{"formula": "ordered Sn0.25Si0.75O2", "sg": "Immm", "case": "(1 2 1)-oriented surface", "xc": "DFT-r2SCAN", "surface energy σ [J m⁻²]": 1.21}
{"formula": "Rh4ZnSi2", "sg": "C2/m", "case": "(201) surface", "xc": "DFT-r2SCAN", "surface energy σ [J m⁻²]": 1.61}
{"formula": "AgCu2AsTe4", "sg": "I-4", "case": "(1 1 2)-oriented surface", "xc": "DFT-r2SCAN", "surface energy σ [J m⁻²]": 0.28}
{"formula": "Hf2CuGe4", "sg": "Cmcm", "case": "(0 4 1)-oriented surface", "xc": "DFT (LDA)", "surface energy σ [J m⁻²]": 1.70}
{"formula": "La3HgO2", "sg": "C2/m", "case": "(2 0 1)-oriented surface", "xc": "DFT-r2SCAN", "surface energy σ [J m⁻²]": 0.73}
{"formula": "ZrTi2O", "sg": "Cmmm", "case": "(100) surface", "xc": "DFT-r2SCAN", "surface energy σ [J m⁻²]": 1.94}
{"formula": "BiInTa2O8", "sg": "P-1", "case": "(0 1 0)-oriented surface", "xc": "DFT-r2SCAN", "surface energy σ [J m⁻²]": 0.89}
{"formula": "YScSe3", "sg": "Cmcm", "case": "(0 2 3)-oriented surface", "xc": "r2SCAN+rVV10", "surface energy σ [J m⁻²]": 0.76}
{"formula": "scheelite-type thulium vanadate", "case": "(2 1 3)-oriented surface", "xc": "DFT-r2SCAN", "surface energy σ [J m⁻²]": 1.12}
{"formula": "UAl", "sg": "Cmcm", "case": "(041) surface", "xc": "DFT-r2SCAN", "surface energy σ [J m⁻²]": 1.27}
{"formula": "Sr6ScGa(BO3)6", "sg": "R-3", "case": "(3-2-12)-oriented surface", "xc": "DFT-r2SCAN", "surface energy σ [J m⁻²]": 1.05}
{"formula": "CdGa4As4S", "sg": "Cm", "case": "(3 0 -2)-oriented surface", "xc": "DFT-r2SCAN", "surface energy σ [J m⁻²]": 0.62}
{"formula": "strontium thiogallate (SrGa2S4)", "sg": "Fddd", "case": "(1 1 3)-oriented surface", "xc": "DFT-r2SCAN", "surface energy σ [J m⁻²]": 0.52}
{"formula": "Sc3TiO6", "sg": "R-3", "case": "(11-23)-oriented surface", "xc": "DFT-r2SCAN", "remark": "may be polar", "surface energy σ [J m⁻²]": 1.38}
{"formula": "ScZr3N4", "sg": "Cmmm", "case": "(010) surface", "xc": "DFT-r2SCAN", "surface energy σ [J m⁻²]": 1.55}
{"formula": "V2ReC", "sg": "P6_3/mmc", "case": "(10-12)-oriented surface", "xc": "DFT-r2SCAN", "remark": "perhaps lowered by a distortion", "surface energy σ [J m⁻²]": 2.78}
{"formula": "MgHgCd2Se4", "sg": "I-42m", "case": "(0 0 1)-oriented surface", "xc": "DFT-r2SCAN", "surface energy σ [J m⁻²]": 0.48}
{"formula": "CdSnAsP", "sg": "Cc", "case": "(2 2 -3)-oriented surface", "xc": "DFT-r2SCAN", "surface energy σ [J m⁻²]": 0.66}
{"formula": "rubidium tetraperoxotantalate (Rb3Ta(O2)4)", "sg": "I-42m", "case": "(1 0 1)-oriented surface", "xc": "DFT-r2SCAN", "surface energy σ [J m⁻²]": 0.33}
{"formula": "GaAlTe3", "sg": "Cc", "case": "(2 0 -1)-oriented surface", "xc": "DFT-r2SCAN", "surface energy σ [J m⁻²]": 0.38}
{"formula": "Pr2GeAs", "sg": "Cmcm", "case": "(1 0 1)-oriented surface", "xc": "DFT-r2SCAN", "surface energy σ [J m⁻²]": 0.77}
{"formula": "Zr3TaCo8", "sg": "R3m", "case": "(02-21)-oriented surface", "xc": "DFT-r2SCAN", "surface energy σ [J m⁻²]": 2.45}
{"formula": "Ca3ZnO4", "sg": "Cm", "case": "(31-3) surface", "xc": "DFT-r2SCAN", "surface energy σ [J m⁻²]": 0.81}
{"formula": "CsHg3Bi", "sg": "I4mm", "case": "(1 0 2)-oriented surface", "xc": "r2SCAN+rVV10", "surface energy σ [J m⁻²]": 0.40}